Simulation summary

hybrid DFT (HSE06) gives the (110) surface plane of Li4IrO4 in #87 (t_film = 10.1 Å) (remark: not the ground state) a mean NN distance of 1.903 Å, an extent of the slab's atomic coordinates along the surface normal of 9.000 Å and a shortest interatomic contact of 1.887 Å.

DFT (PBEsol) predicts that the (101) surface plane of TaNi4Al5 in #123 (t_film = 11.2 Å) has a work function Φ of 4.4 eV.

DFT (PBEsol) gives Pd(Hf) in δ-hafnium mononitride (1 in every 16 substituted) a D(E) averaged from about 0.4 eV below to about 0.4 eV above E_F of 0.289 states/eV per atom.

EAM (force field) gives Pd2Au8Ag in #12 a G_Hill of 32.81 GPa, a Hill-averaged Young's modulus of 92.33 GPa, a Poisson's ratio (Hill) of 0.407, a polycrystalline P-wave velocity of 3.473 km s⁻¹, a speed of sound (shear waves, polycrystal) of 1.375 km s⁻¹ and a Debye temperature from elastic constants of 182.2 K.

DFT (PBEsol) predicts that the (11-20) surface plane of Sc2SbTe in #166 (t_film = 6.2 Å) has a surface energy γ of 1.0 J m-2.

hybrid DFT (HSE06) predicts that neutral V(Se) (site 2 of 3) in Pb7S4Se3 in #8 (42-atom supercell) has a theoretical largest energy gap near the Fermi level of 0.540 eV and a theoretical E_gap (HOMO-LUMO) of 0.540 eV.

hybrid DFT (HSE06) gives B-site Zn in B2BaO6V in R-3, No. 148 (sublattice concentration 1/8) (remark: doubtful) a theoretical largest energy gap near the Fermi level of 1.865 eV.

DFT (r2SCAN) gives S(P) in ordered SrPd2P0.5Sb1.5 in #115 (1 in every 4 substituted) a unit cell dimension a of 4.631 Å, a unit-cell parameter c of 10.42 Å, an average of the 4 shortest interatomic distances from the doping site of 2.732 Å and a relative change in volume per atom of 0.420 %.

GFN1-xTB (tight binding) predicts that neutral V(Ge) (site 2 of 13) in SnGe13 in #1 (28-atom supercell) has a D(E) averaged from about 0.4 eV below to about 0.4 eV above E_F of 0.302 states/eV per atom.

r²SCAN+D3(BJ)-ATM gives neutral C(i) in Ca6Zn5Sn in #71 (24-atom supercell) a D(E) averaged from about 0.4 eV below to about 0.4 eV above E_F of 0.458 states/eV per atom.

B3LYP gives CuPtF6 in #2 (remark: doubtful) a theoretical largest energy gap near the Fermi level of 3.497 eV.

DFT (r2SCAN) predicts that Ge(Al) (next to 3 Ag, 5 Al and 5 Cu) in AgCu2Al5 in #8 (1 in every 15 substituted) has a substitution energy E_sub of 0.8 eV.

hybrid DFT (HSE06) gives Te substituting for Se in MgIn2Se4 in I-4 (1 in 20) a theoretical largest energy gap near the Fermi level of 2.164 eV and a theoretical E_gap (HOMO-LUMO) of 2.164 eV.

HSE12s predicts that MoRh3Al2 in P4/mmm has a D(E) averaged from about 0.4 eV below to about 0.4 eV above E_F of 0.256 states/eV per atom.

MACE-MPA-0 (machine-learned potential) gives BaSrYTaO6 in I-4 a highest Γ-point phonon frequency of the simulation cell of 764.1 cm-1.

MACE-MPA-0 (machine-learned potential) gives neutral V(Si) (site 11 of 14) in ordered Sn0.0625Ge0.0625Si0.875 in #1 (48-atom cell, chemical potentials of the pure elements) an E_form of 2.7 eV.

SevenNet-l3i5 (machine-learned potential) predicts that LaPdPb in #189 has a formation enthalpy of -0.8 eV atom⁻¹.

SOGGA predicts that a sheet of ZrTe2 in P63mc (2 layers) has a D(E) averaged from about 0.2 eV below to about 0.2 eV above E_F of 0.321 states/eV per atom.

DFT (r2SCAN) predicts that W(Zr) in scheelite zirconium germanate (1 in every 4 substituted) has a unit cell dimension a of 4.857 Å, a unit-cell parameter c of 10.49 Å and a relative change in volume per atom of -1.578 %.

DFT (r2SCAN) gives Ge(Sb) in B2PSb in #160 (1 in every 7 substituted) a unit cell dimension a of 3.431 Å, a unit-cell parameter c of 17.05 Å, an average of the 4 shortest interatomic distances from the doping site of 2.077 Å and a relative change in volume per atom of -2.372 %.

WC gives Mo(W) in tungsten dinitride (WN2) in #227 (1 in every 8 substituted) a substitution energy E_sub of 0.4 eV.

MACE-MPA-0 (machine-learned potential) predicts that Ge4Sb2Te5Se in Pm (remark: doubtful: it includes the strain energy of another functional's geometry) has a mixing energy relative to Ge2SbSe3 and Ge2SbTe3 in the P21/m structure of -0.984 meV atom⁻¹.

DFT (r2SCAN) gives Cs2RuF2Br4 in I4/mmm a net magnetization of 0.2 μ_B/atom.

HSE12s gives Ir2NiO6 in #136 a theoretical energy band gap of 0.0 eV.